{"compound": "MgNbCu2", "space_group": "Fm-3m", "method": "PET-OMat-S (machine-learned potential)", "formation energy from the elements [eV per atom]": 0.08}
{"compound": "orthorhombic CaRbClBr2", "space_group": "Cmcm, orthorhombic", "method": "PET-MAD-S 1.6 (machine-learned potential)", "formation energy from the elements [eV per atom]": -2.43}
{"compound": "FeSbO4", "space_group": "I41md", "system": "spins ferromagnetic", "method": "mBEEF", "remark": "doubtful: it includes the strain energy of another functional's geometry", "formation energy from the elements [eV per atom]": -1.56}
{"compound": "orthorhombic Ni4Y3As4", "space_group": "Immm, orthorhombic", "method": "PET-OMat-S (machine-learned potential)", "formation energy from the elements [eV per atom]": -0.94}